Q: What does PW91 give for NbTaCN (space group Pm, no. 6) (+2% biaxial strain in the (001) plane)?
A: The atomic volume is 12 Å3/atom.

Q: What does SevenNet-l3i5 (machine-learned potential) give for Ni5PtFe2 (space group P4/mmm, no. 123)?
A: The atomic volume is 12 Å3/atom.

Q: What does MACE-MPA-0 (machine-learned potential) give for IrCoAl2 (space group P4/mmm) (+2% uniaxial strain along [110])?
A: The atomic volume is 13 Å3/atom.

Q: What does MACE-MPA-0 (machine-learned potential) give for Re2Si (space group P63/mmc)?
A: The atomic volume is 14 Å3/atom.